At the LDA level, SrBaHf2O6 in P4/mmm (-1% uniaxial strain along [110]) shows an a-axis length of 4.078 angstrom, a lattice constant c of 8.189 angstrom, a ρ of 8.265 g cm⁻³, a ⟨dNN⟩ of 2.202 angstrom, a distance from strontium to the closest atom in its first coordination shell of 2.855 angstrom and a d_max from Sr to its first coordination shell of 2.904 angstrom. At the PBE level, HgZnSeTe in R3m shows an a-axis length of 4.401 angstrom, a lattice constant c of 21.44 angstrom, a ρ of 6.546 g cm⁻³, a ⟨dNN⟩ of 2.586 angstrom, a distance from tellurium to the closest atom in its first coordination shell of 2.686 angstrom and a d_max from Te to its first coordination shell of 2.844 angstrom.